Simulation summary

We ran r2SCAN+rVV10//rev-vdW-DF2 on the CH3CHNHCH3 adsorbate on the Co/Si-terminated CoSi2(110) facet (remark: the same calculation in rev-vdW-DF2 missed its lab check) and found that its formation energy (against CH4(g), NH3(g) and H2(g)) is 1.51 eV.
We ran HSE06-D3(BJ)//r2SCAN+rVV10 on the etch step (*F)2(*O)3AlF → the surface without it + AlF3(g) (AlF3 leaving; once the site has reacted with 3 HF) on clean (0001) facet of α-Al2O3 (cell area 1.37 nm²) (remark: not checked against measurements; it's only for a move to another site; the saddle may be that of another motion) and found that its activation barrier is 3.78 eV.
We ran r2SCAN+rVV10 on Ti(OMe)4 adsorbed on Si(100)-(2×1), with one H on each dimer atom (associative (non-dissociative) adsorption at 0.85 nm⁻²) and found that its net Bader charge on the adsorbate is -0.03 e and its vacuum level shift on adsorption is -0.21 eV.
When the reaction C4H12NSi* + H2O → C4H13NOSi + H* at a full inhibitor layer of bis(dimethylamino)dimethylsilane (bound by SiMe2(NMe2)2 + H* → SiC4H12N* + C2H7N; 2.3 per nm²) on hydroxylated monoclinic ZrO2(-111), with 4.5 bridging OH per nm² (1.33 nm² cell, gas at 10 Pa) is calculated with transition-state theory on HSE06-D3(BJ)//r2SCAN+rVV10 (remark: r2SCAN+rVV10 missed its lab check on layers' densities and losses; a higher saddle may lie on the way; with estimated vibrations), the log10 of the rate constant of the reaction from the adsorbed state in s⁻¹ (250 °C) is -1.5.
When IrZr in Cmcm, no. 63 (DFT-r2SCAN optimised structure, a0 < c0 < b0) is calculated with r2SCAN + spin-orbit coupling + Boltzmann transport with a constant mean free path (remark: the same calculation in r2SCAN missed its lab check; so anisotropic that a polycrystal's value can lie far from the mean), the apparent carrier density from the size of the mean Hall coefficient at 295 K is 1.16 ×10²² cm⁻³ and the Hall mobility at 295 K per nm of mean free path is 2.96 cm²/(V s).
When a freestanding 0.67-nm-thick (100)-oriented thin film of Mo3Si in Pm-3n, no. 223 (5-atomic-layer slab, Mo/Si termination on both surfaces, T = 300 K, transport along the higher-conductivity in-plane <100> direction) is calculated with PBEsol on rescaled r2SCAN geometries (remark: not checked against measurements), the ballistic conductance per width (Fermi level shifted by -0.2 eV) is 7.17 G₀/nm, the ballistic conductance per width (Fermi level shifted by -0.1 eV) is 9.64 G₀/nm, the ballistic conductance per width (Fermi level shifted by +0.1 eV) is 8.07 G₀/nm and the ballistic conductance per width (Fermi level shifted by +0.2 eV) is 8.31 G₀/nm.
We ran CCSD(T)//PBE0-D3(BJ) on the gas-phase reaction SePh2 → SePh + Ph (remark: not checked against measurements) and found that its bond dissociation enthalpy at 298 K is 308.4 kJ/mol.
When NH3 on Ge(111) terminated by one H atom per surface Ge atom (associative (non-dissociative) adsorption at 0.80 nm⁻²) is calculated with rev-vdW-DF2//r2SCAN+rVV10 (remark: not checked against measurements), the adsorption energy (negative if bound) is -0.13 eV.
When the reaction [C2F3O2]* + Ru(tmm)(CO)3 → [C2F3O2]Ru(tmm)(CO)2* + CO (Ru(tmm)(CO)3 = tricarbonyl(trimethylenemethane)ruthenium) at a full inhibitor layer of CF3COOH (bound by CF3COOH + OH* → C2O2F3* + H2O; 3.4 per nm²) on amorphous SiO2 with 4.1 OH per nm² (1.45 nm² cell) is calculated with rev-vdW-DF2//r2SCAN+rVV10 (remark: not checked against measurements; an unconfirmed saddle; one patch of a glass that a learned potential made; the slab has a lower form), the transition-state energy (relative to the separated reactants) is 1.39 eV and the activation barrier (from the adsorbed state) is 1.89 eV.
When an isolated system of one neutral chlorine atom and one neutral platinum atom (collision: head-on, energy: CM frame, electronic state: lowest found) is calculated with scalar-relativistic r2SCAN (remark: not checked against measurements), the distance of closest approach (at 300 eV) is 0.836 Å, the distance of closest approach (at 1000 eV) is 0.603 Å and the distance of closest approach (at 3000 eV) is 0.4253 Å.
We ran RPBE on rescaled rev-vdW-DF2 geometries on a substitutional P impurity at a lattice site 3.0 Å beneath the (10-10) surface of Ru (remark: the same calculation in rev-vdW-DF2 missed its lab check on pure metals) and found that its substitution energy (P taken from gaseous PH3 minus 3/2 H2, Ru returned to solid Ru) is 0.93 eV and its segregation energy (from the like site 4.6 Å deep, negative if this site is favored) is 0.18 eV.
When a surface Ni atom (bonded to 6 Al and 4 Ni, and to 2 C of the adsorbate; 0.1 Å above the adsorbate-free surface's top heavy atom; one of 2 alike) beside intact adsorbed CpH on clean (110)-oriented NiAl surface (at a coverage of 1.08/nm²) is calculated with r2SCAN ΔSCF on r2SCAN+rVV10 geometries (remark: its lab check passed, but had no case like this), the core-level Ni 2p3/2 binding energy (from the Fermi level, calibrated to one measured line) is 853.03 eV, the core-level Ni 2p3/2 binding-energy shift (relative to the substrate's own line) is 0.15 eV, the initial-state part of the Ni 2p3/2 shift (relative to the substrate's own line) is 0.26 eV and the final-state (screening) part of the Ni 2p3/2 shift (relative to the substrate's own line) is -0.11 eV.
We ran transition-state theory on RPBE with r2SCAN+rVV10's prefactor on a single W adatom on Cu(100) under 1.5% of biaxial tension (remark: not checked against measurements; functionals disagree on its spin; the prefactor is assumed, and may be tenfold off) and found that its rate per path of exchange with a surface atom (25 °C) is 7.3e+06 s⁻¹, its rate per path of exchange with a surface atom (100 °C) is 9.4e+07 s⁻¹, its rate per path of exchange with a surface atom (250 °C) is 1.7e+09 s⁻¹ and its rate per path of exchange with a surface atom (400 °C) is 8.7e+09 s⁻¹.
We ran ωB97M-V//ωB97X-D3(BJ) on the gas-phase dissociation W(iPr)Cl5⁺ (rearranged) → WCl5⁺ + iPr (remark: not checked against measurements) and found that its dissociation energy at 0 K is 2.55 eV.
We ran r2SCAN ΔSCF on r2SCAN+rVV10 geometries on a surface Hf atom (bonded to 6 O, and to N of the adsorbate; 1.7 Å below the adsorbate-free surface's top heavy atom; one of 2 alike) beside the adsorbed product of the step O-Hf(NMe2)3* → O-Hf(NMe2)(NMeCH2)* + HNMe2 (earlier: Hf(NMe2)4 binds at O-H and loses NMe2 as HNMe2) on hydroxylated m-HfO2(-111) slab with 2.3 singly coordinated and 2.3 bridge-bonded OH groups per nm² of surface (at a coverage of 0.76/nm²) (remark: its lab check passed, but had no case like this; its calibration, in a metal, may not carry over; the product may have lower forms; less sure for a transition metal in a compound) and found that its core-level Hf 4f7/2 binding energy (from the vacuum level of the adsorbate-free surface, calibrated to one measured line) is 21.19 eV.
We ran r2SCAN on an O atom (bonded to 1 In, 1 Ga and 1 Zn; 3.41 Å from the defect) at an O vacancy (charge 0; the missing O was bonded to 1 In and 2 Zn; nearest metals In at 1.8 Å, Zn at 1.8 Å, Zn at 2.2 Å, Zn at 2.8 Å and In at 3.4 Å) in amorphous InGaZnO_x (In/Ga/Zn molar ratio 1/1/2) (remark: not checked against measurements; a learned potential made the glass; with the core hole its sign may differ) and found that its initial-state O 1s binding-energy shift (relative to its element's mean in the defect-free film) is -0.23 eV and its initial-state O 1s binding-energy shift (relative to the same atom without the defect) is -0.03 eV.
When Sn on Ga's site near the interface of amorphous SiO2 on amorphous InGaZnO4 (2.6 Å into the amorphous InGaZnO4 from interface 1) is calculated with r2SCAN (remark: one site in one model; shallow levels aren't counted), the stable charge across the gap of amorphous InGaZnO4 is 1 e.
We ran ωB97M-V/SMD//B3LYP-D4 on the transition state in the aqueous oxidation of the Si-Si bond of Si(BH3⁻)(SiH3)(OH)-SiH3 (a cluster model of silicon with boron) by peracetic acid (3 further explicit waters, etchant at 1 mol/L, one-step oxidation; at this point: 2 Si-O bonds form, Si-Si breaks, O-O breaks and 5 H transfers) and found that its Si-Si Wiberg bond order (bond to the leaving group) is 0.77, its intrinsic atomic orbital charge on the central Si is 0.70 e, its intrinsic atomic orbital charge on the leaving Si is 0.38 e and its Si-O Wiberg bond order (forming bond) is 0.08.
We ran PBEsol + Landauer transport on the bcc Mo(110)/fcc Ir(111) interface (lowest-energy arrangement of 3 small cells, stack read upward, surface cells matched 14:15, imposed strain up to 1.1%, close-packed-row misorientation 11°, two-plane interfacial mixing by random swaps of ~50% of those planes' atoms) (remark: the same calculation in r2SCAN missed its lab check on sharp joins of pure metals; the mixing is imposed, and needn't be stable) and found that its specific resistance is 1.12 fΩ m², its mean electron reflection probability (incident from the lower Mo) is 53.9 %, its mean electron reflection probability (incident from the upper Ir) is 70.9 % and its Landauer conductance per area is 0.5558 ×10¹⁵ S/m².
When aqueous-phase scission of the molybdenum–oxygen bond in MoO2(OH)-OMoO2OH (a molecular model for MoO3) by the H2PO4⁻ ion (microsolvated by 3 extra waters, 1 mol/L etchant, metal binds the entering ligand first) is calculated with LC-ωPBE-D3(BJ)/SMD//B3LYP-D4 (remark: this method missed its lab check; the change with temperature is unreliable; the vibrations don't confirm a saddle; the metal has fewer neighbors than in many solids, so may react far more easily than its film; the metal may hold too few waters; ωB97M-V's barriers on metals are below measured ones; forms with a further bridge, which can be much lower, were left out), the log10 of the Eyring rate per bond in s⁻¹ (80 °C, 1 mol/L of etchant) is 7.9 and the log10 of the Eyring rate per bond in s⁻¹ (160 °C, 1 mol/L of etchant) is 8.8.
When a rutile cell of 8 TiO2 formula units in which 1 Al and 1 Ta occupy Ti sites (lowest-energy configuration found, (001) film under 0% biaxial strain, space group Cm, ideal rutile axes with a ≤ b, single domain at 0 K and constant strain) is calculated with PBEsol (remark: the same calculation in r2SCAN+rVV10 missed its lab check; the cell is polar, so this may be a frozen ferroelectric's response; undoped rutile TiO2 comes out much too soft), the permittivity between fields of ±1 MV/cm (normal to the film) is 108, the polarization induced by 1 MV/cm (normal to the film, in the stiffer sense) is 9.28 μC/cm² and the energy density stored at 1 MV/cm (normal to the film, in the stiffer sense) is 4.61 J/cm³.
When the reaction N-H* + Ru(EtCp)2 → N-Ru(EtCp)* + EtCpH (Ru(EtCp)2 = bis(ethylcyclopentadienyl)ruthenium) at a full inhibitor layer of methanesulfonic acid (bound by MeSO3H + NH2* → CH3SO3* + NH3; 3.4 per nm²) on NH2/NH-terminated amorphous Si3N4 (4.3 NH2/nm², 4.3 NH/nm²) (cell footprint 1.16 nm², gas pressure set to 10 Pa) is calculated with transition-state theory on ωB97M-V//r2SCAN+rVV10 (remark: not checked against measurements; a higher saddle may lie on the way; its edge-sharing tetrahedra may be unusually reactive; one patch of a glass that a learned potential made; the slab has a lower form; with estimated vibrations), the log10 of the net rate per site in s⁻¹, ignoring competing reactions (150 °C) is -45.7, the log10 of the net rate per site in s⁻¹, ignoring competing reactions (250 °C) is -37.2 and the log10 of the net rate per site in s⁻¹, ignoring competing reactions (350 °C) is -31.4.
We ran DD-PBE0 on HSE06 geometries on N incorporated on the O sublattice in bixbyite In2O3 (charge 0, spin 1/2, about C1 symmetry, nucleus: O with 4 In at 2.11 to 2.27 Å, 2.88 Å from the atom with the most spin) (remark: the sign means little, as η is near 1) and found that its quadrupole coupling eQVzz/h of ¹⁷O is -2.30 MHz.
When Si3Ge (space group P-4m2) with 4.17% of the Si atoms replaced by C (1.5×10²¹ cm⁻³) (ordered alloy, periodic array of neutral dopants, site beside 4 Si, at the undoped r2SCAN lattice, site symmetry -42m, no spin-orbit coupling) is calculated with r2SCAN (remark: the same calculation in HSE06 missed its lab check; another form is close in energy, and other methods may prefer it), the calculated change in the band gap on doping (between the host-like band edges) is -0.043 eV.
We ran HSE06 on V_C near the interface of 4H-SiC with SiO2 on both polar c-plane faces (6.4 Å beneath the SiO2-covered (0001) Si face of 4H-SiC, interface 1, site coordinated to 4 Si) (remark: one site in one model; this method missed its lab check) and found that its vertical level above valence band of 4H-SiC (charge +2 to +1) is 2.10 eV, its relaxation energy after the vertical transition (charge +2 to +1) is 0.55 eV, its vertical level above valence band of 4H-SiC (charge +1 to +2) is 0.89 eV, its relaxation energy after the vertical transition (charge +1 to +2) is 0.66 eV and its mass-weighted displacement ΔQ between the charge states (+2/+1) is 2.1 amu^½ Å.
When a cyclo[C(CH3)(SiCl3)CHCHCHCH] adsorbate on PtSi(011) with Si termination (axes b < a < c) is calculated with rev-vdW-DF2, the zero-point energy change on adsorption is 0.02 eV, the net Bader charge on the adsorbate is -1.05 e, the work function change on adsorption (one adsorbate per 1.58 nm²) is -0.18 eV and the highest harmonic wavenumber of the adsorbate is 3110 cm-1.
We ran r2SCAN+rVV10//rev-vdW-DF2 on the reaction Mo(cyclo[CCHCHCHCH])(Cp)* → Mo(Cp)* + cyclo[CCHCHCHCH]* on Mo(111) (remark: this method puts whole depositions too far uphill) and found that its reaction energy (each species adsorbed separately) is -0.53 eV.
When an In atom (bonded to 6 O; 3.81 Å from the defect) at interstitial H (charge -1; as a hydroxyl; nearest metals Ga at 2.4 Å, Zn at 2.6 Å, In at 2.8 Å, Zn at 3.3 Å and Zn at 3.4 Å) in a-InGaZnO4 (low density, 4.75 g/cc) is calculated with r2SCAN (remark: such values missed their lab check, which had only other elements; a learned potential made the glass; metals trap two of the electrons, and in HSE06 such forms are almost never as stable as charge +1; includes a lasting rearrangement of the glass), the quadrupole coupling C_Q of ¹¹⁵In is -159 MHz and the field-gradient asymmetry η is 0.79.
When an In atom (bonded to 7 O at 2.06 to 2.44 Å) in amorphous InGaZnO_x (In/Ga/Zn molar ratio 3/1/1) (non-defective cell, melt-quench realization 1) is calculated with r2SCAN (remark: such values missed their lab check, which had only other elements; a learned potential made the glass), the quadrupole coupling C_Q of ¹¹⁵In is -340 MHz and the field-gradient asymmetry η is 0.25.
When the 1st TS for Ga-P cleavage with OH⁻(aq) as the etching species and the Ga(OH)2(H2O)-PH2 cluster standing in for GaP (3 further explicit waters, etchant at 1 mol/L, hydrolysis; at this point: Ga-O forms and Ga-P breaks) is calculated with ωB97M-V/SMD//B3LYP-D4, the Ga-P Wiberg bond order (bond to the leaving group) is 0.24, the intrinsic atomic orbital charge on the central Ga is 1.28 e, the intrinsic atomic orbital charge on the leaving P is -0.66 e and the Ga-O Wiberg bond order (forming bond) is 0.41.
When an O atom (of a hydroxyl; neighbours Zn at 1.96 Å (which has 5 O), Zn at 2.05 Å (4 O), In at 2.25 Å (5 O); H at 0.976 Å; 0.98 Å from the defect) at interstitial H (charge +1; as a hydroxyl; nearest metals Zn at 2.3 Å, Zn at 2.5 Å, In at 2.7 Å, Zn at 2.7 Å and In at 2.9 Å) in amorphous indium-zinc oxide (1:1 In:Zn) is calculated with r2SCAN with a full core hole (remark: such values missed their lab check; a learned potential made the glass; includes a lasting rearrangement of the glass), the shift of the onset of the O K-edge absorption (relative to the same atom without the defect) is 1.99 eV and the shift of the centroid of the O K-edge absorption (relative to the same atom without the defect) is 0.98 eV.
We ran scalar-relativistic r2SCAN on an isolated system of one neutral argon atom and one neutral rhenium atom (for the lowest-energy unrestricted determinant found) and found that its net number of unpaired spins (1.3 Å apart) is 3, its net number of unpaired spins (1.4 Å apart) is 3, its net number of unpaired spins (1.5 Å apart) is 3, its net number of unpaired spins (1.6 Å apart) is 3, its net number of unpaired spins (1.8 Å apart) is 3 and its net number of unpaired spins (2 Å apart) is 5.